Calculated properties

CaFeLaO6Sn (10-1) (space group #7)
functional: r²SCAN
surface energy γ: 1.29 J/m^2

Fe8Ga (301) (space group #139)
functional: r²SCAN
surface energy γ: 2.26 J/m^2

LaPd2Sb2 (103) (space group #129)
functional: r2SCAN+rVV10
surface energy γ: 1.05 J/m^2

ZrSb2 (space group Pnnm), (211) surface
functional: r²SCAN
surface energy γ: 0.90 J/m^2

Rh2Sc6Sn (111) (space group #71)
functional: r²SCAN
surface energy γ: 1.35 J/m^2

InMo3S3 (space group P63/m), (21-30) surface
functional: r²SCAN
remark: perhaps lowered by a distortion
surface energy γ: 0.16 J/m^2

Ag2Ca3Cu (101) (space group #62)
functional: r2SCAN+rVV10
surface energy γ: 0.68 J/m^2

Ba7LuW8O32 (space group I-4), (112) surface
functional: r²SCAN
surface energy γ: 0.52 J/m^2

Ta3B2 (space group P4/mbm), (310) surface
functional: GGA-PBEsol
surface energy γ: 3.81 J/m^2

HfPtSi (013) (space group #62)
functional: GGA-PBEsol
surface energy γ: 2.29 J/m^2

Al3IrZr2 (11-20) (space group #194)
functional: r²SCAN
surface energy γ: 1.94 J/m^2

Ga3Rh(NO2)4(NO3)16 (space group P1), (11-1) surface
functional: r2SCAN+rVV10
remark: perhaps lowered by a distortion
surface energy γ: 0.23 J/m^2

NiSb3Zr5 (21-30) (space group #193), non-spin-polarized
functional: GGA-PBEsol
surface energy γ: 1.52 J/m^2

C2HfTa (10-14) (space group #166)
functional: r2SCAN+rVV10
surface energy γ: 2.07 J/m^2

AlLi2Pd (110) (space group #216)
functional: GGA-PBEsol
surface energy γ: 1.10 J/m^2

KNaNdO5Ta (101) (space group #129)
functional: r²SCAN
surface energy γ: 0.66 J/m^2

B2 LiTl (110)
functional: r²SCAN
surface energy γ: 0.46 J/m^2

As16Be8Ge7Pt (123) (space group #82)
functional: r²SCAN
surface energy γ: 1.01 J/m^2

AsKSe2 (010) (space group #9)
functional: r²SCAN
surface energy γ: 0.16 J/m^2

BaCu2SnS4 (space group P3121), (0001) surface
functional: r²SCAN
surface energy γ: 0.51 J/m^2

BiO3Tm (11-20) (space group #161)
functional: r²SCAN
remark: perhaps lowered by a distortion
surface energy γ: 0.98 J/m^2

Sb3SeZr5 (11-22) (space group #193)
functional: r²SCAN
surface energy γ: 0.89 J/m^2

Ni2O7V2 (100) (space group #14)
functional: r2SCAN+U
surface energy γ: 0.85 J/m^2

Si6TcTi2 (111) (space group #21)
functional: r²SCAN
surface energy γ: 1.89 J/m^2